First-principles data

| Compound | Symmetry | Functional | Result |
|---|---|---|---|
| LiZrNO | Pmmn | r2SCAN | density 4.863 g/cm3; avg. NN distance r_NN 2.150 Å; cell parameter a 3.218 Å; unit-cell parameter b 4.313 Å; lattice constant c 6.305 Å; mean Zr–neighbor distance (6 nearest neighbors) 2.177 Å |
| SrRuO₄F | C2/m, No. 12 | PBEsol | density 3.361 g/cm3; avg. NN distance r_NN 1.883 Å; cell parameter a 9.923 Å; unit-cell parameter b 7.867 Å; lattice constant c 7.150 Å; lattice angle β of the conventional cell 105.9 ° |
| InGa₅NPAs₄ | Pmm2, No. 25 | r2SCAN | density 5.351 g/cm3; avg. NN distance r_NN 2.270 Å; cell parameter a 3.914 Å; unit-cell parameter b 11.65 Å; lattice constant c 5.498 Å; As-site bond length averaged over the 4 nearest neighbours 2.470 Å |
| Mo₂Co₃Cu | R3̄m, No. 166 | PBEsol | density 10.10 g/cm3; avg. NN distance r_NN 2.450 Å; cell parameter a 4.669 Å; lattice constant c 11.29 Å; Mo-site bond length averaged over the 16 nearest neighbours 2.756 Å |
| Zr₆PtBi₂ | P6̄2m, No. 189 | r2SCAN | density 9.391 g/cm3; avg. NN distance r_NN 2.906 Å; cell parameter a 7.953 Å; lattice constant c 3.746 Å; mean Bi–neighbor distance (9 nearest neighbors) 3.065 Å |
| W2Al | I4/mmm | r2SCAN | density 14.05 g/cm3; avg. NN distance r_NN 2.695 Å; cell parameter a 3.261 Å; lattice constant c 8.773 Å; W-site bond length averaged over the 14 nearest neighbours 2.905 Å |
| ordered SnS₀.₅Te₁.₅ | Cm, No. 8 | r²SCAN+D3(BJ) | density 4.903 g/cm3; avg. NN distance r_NN 2.609 Å; cell parameter a 13.72 Å; unit-cell parameter b 6.845 Å; lattice constant c 4.995 Å; lattice angle β of the conventional cell 109.6 ° |
| La3P2S | P-3m1 | r2SCAN | density 5.202 g/cm3; avg. NN distance r_NN 2.979 Å; cell parameter a 4.254 Å; lattice constant c 10.40 Å; P-site bond length averaged over the 6 nearest neighbours 2.992 Å |
| Ti₆Zn₂Al₃In | I4mm, No. 107 | r2SCAN | density 5.237 g/cm3; avg. NN distance r_NN 2.791 Å; cell parameter a 4.006 Å; lattice constant c 24.25 Å; mean Al–neighbor distance (12 nearest neighbors) 2.852 Å; mean In–neighbor distance (12 nearest neighbors) 2.916 Å |
| CaLa2Cu | P4/mmm | PBEsol | density 5.121 g/cm3; avg. NN distance r_NN 3.211 Å; cell parameter a 3.691 Å; lattice constant c 9.080 Å; Cu-site bond length averaged over the 8 nearest neighbours 3.051 Å |
| Zr₃RhNi₂ | P4/mmm, No. 123 | r2SCAN | density 8.151 g/cm3; avg. NN distance r_NN 2.765 Å; cell parameter a 3.225 Å; lattice constant c 9.674 Å; average distance from the Zr site to the atoms in its nearest-neighbour shell 2.941 Å |
| AuCuAl₂Te₄ | I4̄2m, No. 121 | r2SCAN | density 5.976 g/cm3; avg. NN distance r_NN 2.608 Å; cell parameter a 6.092 Å; lattice constant c 12.35 Å; Al-site bond length averaged over the 4 nearest neighbours 2.658 Å |
| Sb₂AsSe | C2/m, No. 12 | PBEsol | density 6.695 g/cm3; avg. NN distance r_NN 2.892 Å; mean Sb–neighbor distance (6 nearest neighbors) 2.917 Å |
| PtPd2 | Cmcm | r2SCAN | density 15.05 g/cm3; avg. NN distance r_NN 2.750 Å; cell parameter a 3.945 Å; unit-cell parameter b 11.73 Å; lattice constant c 3.890 Å; Pd-site bond length averaged over the 12 nearest neighbours 2.769 Å |
| ZrSnSe₄ | C2/m, No. 12 | r²SCAN+rVV10 | density 5.553 g/cm3; avg. NN distance r_NN 2.693 Å; cell parameter a 13.94 Å; unit-cell parameter b 3.796 Å; lattice constant c 6.690 Å; lattice angle β of the conventional cell 117.3 ° |
| Cs2KTl3I6 | Cm | r2SCAN | density 4.765 g/cm3; avg. NN distance r_NN 3.539 Å; cell parameter a 8.793 Å; unit-cell parameter b 15.16 Å; lattice constant c 9.268 Å; lattice angle β of the conventional cell 108.7 ° |